1. Gd2Au2Al6Si3 (I4mm): PBE+U average volume per atom 18.8 A^3/atom
2. Ba2MnSO6 (Fm-3m): DFT-r2SCAN magnetic moment per atom 0.00 Bohr magnetons per atom
3. ordered InSb0.5As0.5 (P-4m2): DFT (LDA) formation energy from the elements -0.13 eV/atom
4. Cu4Ti3Al (Im-3m): EAM (force field) average volume per atom 14.6 A^3/atom